{"compound": "Σ41 (338)[1-10] symmetric tilt grain boundary in bcc W", "method": "DFT (r2SCAN)", "largest cavity radius, center to nearest nucleus [Å]": 2.21}
{"compound": "Σ33(441)[1-10] symmetric tilt GB in bcc Ta", "method": "DFT (r2SCAN)", "remark": "may depend on the cell's size", "largest cavity radius, center to nearest nucleus [Å]": 2.19}
{"compound": "Σ3 (55-1)/(117)[1-10] asymmetric tilt boundary in a diamond-cubic Si bicrystal", "method": "DFT (r2SCAN)", "remark": "may depend on the cell's size", "largest cavity radius, center to nearest nucleus [Å]": 2.94}
{"compound": "the asymmetric 52.2° grain boundary (3 -4 0)/(2 -11 10) (Σ75) in fcc Al", "method": "DFT (r2SCAN)", "radius of the largest sphere containing no nuclei [Å]": 2.25}